DFT results

am-InGaZnO4, Zn atom (bonded to 5 O; 2.44 Å from the defect) at interstitial H (charge -1; as a hydroxyl; nearest metals Ga at 2.3 Å, Ga at 2.4 Å, Zn at 2.4 Å, In at 2.6 Å and Zn at 2.7 Å) by HSE06 on r²SCAN geometries (remark: such values missed their lab check; a learned potential made the glass; it may ionize in a larger cell; metals trap two of the electrons, and in HSE06 such forms are almost never as stable as charge +1; includes a lasting rearrangement of the glass) -> nuclear quadrupole coupling constant C_Q of ⁶⁷Zn 21.7 MHz